DFT results

ordered Na<sub>0.25</sub>Li<sub>0.75</sub>F in Pm-3m was studied in PBE+D3, where its excess enthalpy over a mechanical mixture of Fm-3m LiF and Fm-3m NaF equals 74.65 meV/atom.